At the r2SCANh, of the electrons alone, at long wavelengths level, AlRe3O12 in Ia-3 shows a refraction index of 1.541 and an optical birefringence of 0.000.
At the r2SCANh, of the electrons alone, at long wavelengths level, ordered HgZr0.125Ti0.875O3 in R3 shows a refraction index of 2.516 and an optical birefringence of 0.038.
At the PBEsol+U, of the electrons alone, at long wavelengths level, CrTiSbO6 in P2/c shows a refraction index of 2.585 and an optical birefringence of 0.255.
According to HSE06, of the electrons alone, at long wavelengths, langbeinite K2Mg2(SO4)3 has a refraction index of 1.515 and an optical birefringence of 0.000. Experimentally, K2Mg2(SO4)3 (P213) has a refractive index of 1.5323 (langbeinite, at 671 nm, natural, Hall, Tyrol).
According to HSEsol, of the electrons alone, at long wavelengths, La2BeO4 in P2_1/c has a refraction index of 2.070 and an optical birefringence of 0.056.
At the HSE06, on the structure from r2SCAN+U, of the electrons alone, at long wavelengths level, FeNbO4 in P2_1/c shows a refraction index of 2.408 and an optical birefringence of 0.147.
According to HSE06, on the structure from r2SCAN, of the electrons alone, at long wavelengths, Ba3Sc2IrO9 in P-3m1 has a refraction index of 2.253 and an optical birefringence of 0.050.
At the HSE06, on the structure from r2SCAN, of the electrons alone, at long wavelengths level, Gd5Ti2TaO14 in P1 shows a refraction index of 2.113 and an optical birefringence of 0.035.
According to r2SCANh, of the electrons alone, at long wavelengths, NaBiNb4O4F16 in C2 has a refraction index of 1.615 and an optical birefringence of 0.196.
According to HSE06, of the electrons alone, at long wavelengths, ordered Zr0.75Ti0.25NbO3N in P1 has a refraction index of 2.570 and an optical birefringence of 0.109.
According to r2SCAN+U, of the electrons alone, at long wavelengths, Ba8Sr2Mg2Al2OsTa2W3O30 in Immm has a refraction index of 2.573 and an optical birefringence of 0.847.
According to PBEsol+U, on the structure from r2SCAN, of the electrons alone, at long wavelengths, Gd3W2P3N12 in Ia-3d has a refraction index of 3.261 and an optical birefringence of 0.000.
At the r2SCAN, of the electrons alone, at long wavelengths level, In3S2 in C2/m shows a refraction index of 3.038 and an optical birefringence of 0.544.
According to HSEsol, of the electrons alone, at long wavelengths, SrCN2 in Pnnm has a refraction index of 1.753 and an optical birefringence of 0.288.
According to HSE06, of the electrons alone, at long wavelengths, Ti2PoO6 in Pnma has a refraction index of 2.453 and an optical birefringence of 0.051.
At the PBEsol+U, on the structure from r2SCAN, of the electrons alone, at long wavelengths level, FeTi6SbO16 in C2/m shows a refraction index of 2.698 and an optical birefringence of 0.252.
According to HSE06, on the structure from r2SCAN+U, of the electrons alone, at long wavelengths, NaFePO4 in Pnma has a refraction index of 1.691 and an optical birefringence of 0.023. When NaFePO4 (Pnma) is measured, the refractive index is 1.695 (maricite, at 589 nm).
According to r2SCAN+U, of the electrons alone, at long wavelengths, CaNb2O6 in P-3 has a refraction index of 2.040 and an optical birefringence of 0.394. Measurements on CaNb2O6 (fersmite, Pbcn) find a refractive index of 2.07 (single crystal, least principal value).
According to HSE06, of the electrons alone, at long wavelengths, Ti5WO13 in P2_1/c has a refraction index of 2.385 and an optical birefringence of 0.097.
According to HSE06, of the electrons alone, at long wavelengths, K3Li4Lu7SnO16 in R3m has a refraction index of 1.785 and an optical birefringence of 0.190.
According to r2SCAN, of the electrons alone, at long wavelengths, ScNb3O6 in P6_322 has a refraction index of 3.049 and an optical birefringence of 1.142.
According to PBEsol+U, on the structure from r2SCAN+U, of the electrons alone, at long wavelengths, Be19CrO20 in P42/mmc has a refraction index of 1.849 and an optical birefringence of 0.063.
According to HSE06, on the structure from r2SCAN+U, of the electrons alone, at long wavelengths, SrMn(CO3)2 in P-31c has a refraction index of 1.648 and an optical birefringence of 0.171.
According to HSE06, on the structure from r2SCAN+U, of the electrons alone, at long wavelengths, AlNb4V3O16 in Pmm2 has a refraction index of 2.312 and an optical birefringence of 0.039.
At the HSE06+D3, of the electrons alone, at long wavelengths level, ZnGa4Se5 in P-3m1 shows a refraction index of 2.601 and an optical birefringence of 0.227.
According to HSEsol, of the electrons alone, at long wavelengths, Cr4Ti5GeO18 in P1 has a refraction index of 2.296 and an optical birefringence of 0.148.
At the PBEsol+U, of the electrons alone, at long wavelengths level, K5MnZrNbO5F6 in P-42_1m shows a refraction index of 1.787 and an optical birefringence of 0.239.
According to PBEsol+U, of the electrons alone, at long wavelengths, NaBa7Fe2Ti3Nb3O24 in R3m has a refraction index of 2.493 and an optical birefringence of 0.000.
According to PBEsol, of the electrons alone, at long wavelengths, Hf7SnO16 in I-4m2 has a refraction index of 2.278 and an optical birefringence of 0.072.
At the r2SCAN, of the electrons alone, at long wavelengths level, Li5Al10Nb3V2N20 in P2_1 shows a refraction index of 2.353 and an optical birefringence of 0.187.
According to r2SCAN0, of the electrons alone, at long wavelengths, Sr3Sc2Si3O12 in Ia-3d has a refraction index of 1.753 and an optical birefringence of 0.000.
At the PBEsol, of the electrons alone, at long wavelengths level, Hf7TiO16 in F-43m shows a refraction index of 2.323 and an optical birefringence of 0.000.